Computed values

Calculations on KBaPdH3 in P63/mmc with r²SCAN yield a shortest Pd–H bond length of 1.70 Å, a shortest K–H bond length of 2.54 Å and a shortest Ba–Pd bond length of 3.13 Å.